First-principles data

orthorhombic ZrFeLiO₄ (Imma) / PBE+U / total magnetic moment per atom: 0.0 μB/atom
CoNi4Pd5 (P-6m2) / DFT (PBEsol) (remark: doubtful) / total magnetic moment per atom: 0.6 μB/atom
Fe2Co3Ni (Cm), +1.5% biaxial strain in the (100) plane / DFT (PBE) / total magnetic moment per atom: 1.8 μB/atom
orthorhombic ZnCdNiO₃ (Imm2) / DFT (PBEsol) / total magnetic moment per atom: 0.3 μB/atom
Ba2RuSnO6 (P4/mmm), -1% biaxial strain in the (001) plane / DFT (PBEsol) (remark: doubtful) / total magnetic moment per atom: 0.0 μB/atom
orthorhombic Cu₂AgCo (Pmm2), [001] axis strained by +1.6%, remaining dimensions unchanged / AM05 / total magnetic moment per atom: 0.4 μB/atom
orthorhombic Al₃TiLa₂O₉ (Cmmm), at 3 GPa / DFT (PBEsol) / total magnetic moment per atom: 0.1 μB/atom
Cr2Br5 (C2/c) / DFT-LDA / total magnetic moment per atom: 1.0 μB/atom
RuIr2Co (C2/m), -0.8% biaxial strain in the (001) plane / BLYP / total magnetic moment per atom: 0.3 μB/atom
spinel Co₂SiO₄, (001)-plane biaxial strain: +3% / DFT-LDA / total magnetic moment per atom: 0.9 μB/atom
tetragonal V₂BiYO₈ (I-4m2) / PBE+U / total magnetic moment per atom: 0.0 μB/atom
orthorhombic VNbHf₂O₈ (Cmm2), uniaxial strain ∥ [100]: -3% / DFT-LDA / total magnetic moment per atom: 0.2 μB/atom
LiAg3Ir2O6 (C2/m), -2% uniaxial strain along [010] / r2SCAN meta-GGA / total magnetic moment per atom: 0.2 μB/atom
monoclinic CoCuLi₄O₄ (P2/m), (001)-plane biaxial strain: +1% / DFT (PBE) / total magnetic moment per atom: 0.2 μB/atom
orthorhombic AlNi₂Ba₂ (Fdd2) / DFT (PBE) / total magnetic moment per atom: 0.0 μB/atom
trigonal SnEuN₂ (P3m1), (0001)-plane biaxial strain: +0.8% / r2SCAN meta-GGA / total magnetic moment per atom: 1.6 μB/atom
EuMn2Fe2Ge2 (Pmn21) / PBE+U / total magnetic moment per atom: 0.0 μB/atom
cubic Co₃Fe₅ (Im-3m) / DFT (PBEsol) / total magnetic moment per atom: 2.3 μB/atom
hexagonal Co₁₂Lu₂P₇ (P-6) / DFT (PBE) / total magnetic moment per atom: 0.2 μB/atom [experiment: saturation moment per atom 0.19 μB]
rhombohedral Hf₂NiFeO₆ (R3) / DFT (PBEsol) / total magnetic moment per atom: 0.6 μB/atom
monoclinic ReSnSe₄ (P2/m) / LDA (VWN) / total magnetic moment per atom: 0.0 μB/atom
L12 Ni3Mn (Pm-3m) / DFT (PBEsol) / total magnetic moment per atom: 1.1 μB/atom [experiment: saturation moment per atom 1.02 μB (atomically ordered)]
monoclinic V₂MgC₄O₁₂ (C2) / r2SCAN meta-GGA / total magnetic moment per atom: 0.2 μB/atom
orthorhombic NiCoSi (Amm2) / DFT (PBEsol) / total magnetic moment per atom: 0.2 μB/atom
PbCrO3 (Pm-3m), on the lattice of PbVO3 / optB88-vdW / total magnetic moment per atom: 0.4 μB/atom
ZnNiFe4O8 (R3m) / LAK / total magnetic moment per atom: 1.6 μB/atom [experiment: Zn0.5Ni0.5Fe2O4 (alloy, spinel, Fd-3m): saturation moment per atom 0.714 μB (low temperature)]
MnPtCo2 (P4mm) / DFT (PBE) / total magnetic moment per atom: 1.7 μB/atom
hexagonal Fe₄RbSbO₇ (P6₃mc) / PBE+U / total magnetic moment per atom: 0.0 μB/atom
trigonal GdLaO₃ (P3m1) / DFT (PBEsol) / total magnetic moment per atom: 1.4 μB/atom
orthorhombic NiCo₃Fe₄ (Pmm2), (010)-plane biaxial strain: -1% / DFT (PBEsol) / total magnetic moment per atom: 1.9 μB/atom
orthorhombic ZnFe₄B₄Si (Cmmm), FM state / DFT (PBEsol) / total magnetic moment per atom: 0.5 μB/atom
tetragonal Sn₂Mn (I4/mcm), -2.25% biaxial (100) strain at constant perpendicular cell length / LAK / total magnetic moment per atom: 0.8 μB/atom